{"formula": "Rh4SiP", "sg": "R-3m", "case": "substitutional Se impurity at the P site, substitution level 1/4", "xc": "r2SCAN+D3(BJ)-ATM", "substitution energy [eV]": 1.9}
{"formula": "Zr8C3N2", "sg": "C2/m", "case": "neutral C vacancy defect (site 1 of 2), supercell size: 26 atoms", "xc": "DFT-r2SCAN", "mean outward shift of the defect site's first shell of neighbours [Å]": 0.063, "largest shift of a host atom [Å]": 0.071}
{"formula": "Sc6Al2O", "sg": "Fm-3m", "case": "substitutional Se impurity at the O site, substitution level 1/4", "xc": "HSE12", "density of states within about 0.4 eV of the Fermi level [states/eV per atom]": 0.723}
{"formula": "Pb2HgS3", "sg": "C2/m", "case": "(100) face, 18.0 Å thick film", "xc": "DFT-PBEsol", "surface energy [J/m²]": 0.4}
{"formula": "orthorhombic LuGaO3", "case": "(100) face, 11.0 Å thick film", "xc": "DFT-HSE06", "mean distance to the nearest neighbour [Å]": 1.984, "distance between the film's outermost nuclei [Å]": 9.970, "shortest distance between two atoms [Å]": 1.877}
{"formula": "ScZrRuGa", "sg": "P4mm", "case": "(110) face, 4.6 Å thick film", "xc": "r2SCAN+SOC", "remark": "doubtful", "density of states within about 0.2 eV of the Fermi level [states/eV per atom]": 0.906}
{"formula": "BaLaF5", "sg": "C2/c", "case": "neutral F vacancy defect (3-fold site), supercell size: 28 atoms", "xc": "HSE03", "calculated widest gap near the Fermi level [eV]": 6.539, "calculated gap between filled and empty levels [eV]": 1.284, "net spin moment of the cell [μB]": 1, "largest spin moment on one atom [μB]": 0.073}
{"formula": "Sr3PtGa3Ge2", "sg": "P-62m", "case": "(10-10) face, 18.6 Å thick film", "xc": "MACE-MPA-0 (machine-learned potential)", "surface energy [J/m²]": 0.6}
{"formula": "K3Ta2NbO9", "sg": "Cmmm", "case": "substitutional W impurity at the Nb site, substitution level 1/4", "xc": "DFT-r2SCAN", "lattice constant a [Å]": 5.639, "lattice constant b [Å]": 16.92, "lattice constant c [Å]": 3.988, "mean distance from the doped site to its 6 nearest neighbours [Å]": 1.939, "change in volume per atom [%]": -0.358}
{"formula": "V2GaC", "sg": "P63/mmc", "xc": "TM", "density of states within about 0.4 eV of the Fermi level [states/eV per atom]": 0.565}
{"formula": "Pd3AuSn", "sg": "C2/c", "xc": "DFT-PBEsol", "density of states within about 0.2 eV of the Fermi level [states/eV per atom]": 0.414, "shear modulus (Hill average) [GPa]": 34.78, "Young's modulus (Hill average) [GPa]": 97.80, "Poisson's ratio (Hill average)": 0.406, "longitudinal speed of sound in a polycrystal [km/s]": 4.086, "transverse speed of sound in a polycrystal [km/s]": 1.626}
{"formula": "InBiO2", "sg": "R-3m", "case": "(10-10) face, 8.7 Å thick film", "xc": "r2SCAN+D3(BJ)-ATM", "density of states within about 0.2 eV of the Fermi level [states/eV per atom]": 0.185}